Computed values

Formula & Case & Functional & Remark & Initial-state oxygen 1s core-electron binding energy minus its mean value in the film without defects [eV] & Defect-induced initial-state shift in the O 1s binding energy of the same atom [eV] \\
\hline
a-InGaZnO4 model prepared by cooling at 270 K/ps & O atom (bonded to 3 In and 1 Zn; 3.43 Å from the defect) at an O vacancy holding one H (charge +1; as H on metal; the missing O was bonded to 1 In and 3 Zn; nearest metals Zn at 1.9 Å, Zn at 2.3 Å, In at 2.6 Å, Zn at 2.9 Å and Ga at 3.2 Å) & DFT (r2SCAN) & not checked against measurements; a learned potential made the glass; includes a lasting rearrangement of the glass; without the cell's charged background, about 0.2 eV higher per unit of positive charge; with the core hole its sign may differ & 0.24 & 0.18 \\